Simulation summary

Task: estimate the DFT-HSE06 result for a neutral Ba vacancy in Ba2HfFeO6 [Fm-3m] (30-atom cell).
Answer: DOS near E_F (about ±0.4 eV) 0.087 states/eV per atom, spin polarisation of the electronic states near the Fermi level 98.07 %, net spin magnetic moment per cell 10 μB and maximum site-projected spin moment 3.515 μB

Q: What does DFT-HSE06 give for the rhombohedral HfAuN (11-20) surface [R-3m, No. 166] (10.5 Å thick film)?
A: The E_vac − E_VBM is 4.3 eV.

Task: estimate the DFT-r2SCAN result for the trigonal HgGeS (11-20) surface [P3m1, No. 156] (10.7 Å thick film).
Answer: average nearest-neighbor distance 2.516 Å, vertical distance between the film's topmost and bottommost nuclei 9.022 Å and closest atom–atom distance 2.269 Å

Q: What does r²SCAN+SOC give for orthorhombic LaAuIn [Pnma, No. 62]?
A: The DOS near E_F (about ±0.4 eV) is 0.642 states/eV per atom.

Task: estimate the HSEsol result for the (010) surface of TlCuTiTe3 [P21/m] (7.8 Å film).
Answer: calculated band gap 1.3 eV

Task: estimate the DFT-r2SCAN result for Bi substituting for Cu in SrCu2O3 [Cmmm] (1 in 12).
Answer: DOS near E_F (about ±0.4 eV) 0.289 states/eV per atom

Q: What does WC give for monoclinic CsAuClF2 [C2/m, No. 12]?
A: The calculated band gap is 1.1 eV.

Task: estimate the PET-MAD-S 1.6 (machine-learned potential) result for Si substituting for Ge (SiGe) in tetragonal ThFe2Ge2 [I4/mmm, No. 139] (sublattice concentration 1/10).
Answer: substitutional energy -0.6 eV

Q: What does DFT-PBEsol give for the (001) surface of LaIrGe [P213] (9.7 Å film)?
A: The surface energy is 1.3 J m-2.

Task: estimate the DFT-HSE06 result for the cubic CaYPt2 (1 1 0) surface [Fm-3m, No. 225] (4.9 Å thick film).
Answer: E_vac − E_F 2.8 eV

Q: What does r²SCAN+D3(BJ) give for an atomically thin sheet of monoclinic MnCoO4 [C2/m, No. 12] (2 monolayers)?
A: The average nearest-neighbor distance is 1.873 Å, the out-of-plane distance between the outermost atoms is 6.387 Å and the average layer-to-layer distance is 4.491 Å.

Q: What does DFT-PBEsol give for a neutral Ni vacancy (VNi) in rhombohedral Ca3MnNiO6 [R-3c, No. 167] (cell size N_atoms = 44) (remark: not the ground state)?
A: The calculated largest gap near E_F is 0.622 eV and the calculated HOMO-LUMO gap is 0.000 eV.

Task: estimate the DFT (LDA) result for the (110) surface of TiTaIr2 [P4/mmm] (8.2 Å film).
Answer: DOS near E_F (about ±0.2 eV) 0.873 states/eV per atom

Task: estimate the DFT-r2SCAN result for a neutral Hf-on-Pt antisite (site 1 of 3) in Ca2HfPt4Ga3 [P-4m2] (30-atom cell).
Answer: DOS near E_F (about ±0.4 eV) 0.523 states/eV per atom

Q: What does DFT-HSE06 give for the monoclinic IrCo5 (0 1 0) surface [Cm, No. 8] (6.4 Å thick film) (remark: doubtful: it includes the strain energy of another functional's geometry)?
A: The surface energy is 1.8 J m-2.

Task: estimate the DFT-HSE06 result for tetragonal CsFeF4 [P4/nmm, No. 129] (remark: not the ground state; doubtful: it includes the strain energy of another functional's geometry).
Answer: formation energy -2.8 eV per atom

Task: estimate the DFT (LDA) result for HfZrSSe3 [Cm].
Answer: average electron effective mass 0.43 m_0

Q: What does DFT-r2SCAN give for Si substituting for Al in TaFe2Al [P4/mmm] (1 in 8) (remark: doubtful: the moment doesn't fit the electron count, so bands are partly filled on this k-mesh)?
A: The net spin magnetic moment per cell is 0.762 μB and the maximum site-projected spin moment is 0.107 μB.

Task: estimate the HSEsol+SOC result for tetragonal Ba2MgAl7 [P-4m2, No. 115].
Answer: DOS near E_F (about ±0.4 eV) 0.237 states/eV per atom

Q: What does DFT-r2SCAN give for the monoclinic YNiF5 (1 1 0) surface [C2/c, No. 15] (10.1 Å thick film) (remark: not the ground state)?
A: The total magnetic moment per atom is 0.3 μB/atom.

Q: What does MACE-MPA-0 (machine-learned potential) give for tetragonal CaMgY2 [P4/mmm, No. 123]?
A: The G_VRH is 20.07 GPa, the aggregate Young's modulus Y (VRH) is 50.39 GPa, the elastic stiffness coefficient c11 is 60.11 GPa, the elastic stiffness coefficient c12 is 20.28 GPa, the elastic stiffness coefficient c13 is 28.11 GPa and the elastic stiffness coefficient c33 is 39.29 GPa.

Task: estimate the DFT-r2SCAN result for monoclinic YScCu2O4 [C2/m, No. 12].
Answer: atomic volume 14 Å³/atom

Task: estimate the r²SCAN+D4 result for a neutral Au vacancy (VAu) in cubic AuZn [P2_13, No. 198] (Zn-rich limit, 32-atom supercell).
Answer: defect formation energy 0.6 eV

Task: estimate the DFT (LDA) result for a neutral native S interstitial (S(i)) in orthorhombic In2STe2 [Fdd2, No. 43] (30-atom supercell, referenced to the pure elements) (remark: doubtful: it includes the strain energy of another functional's geometry).
Answer: defect formation energy -0.1 eV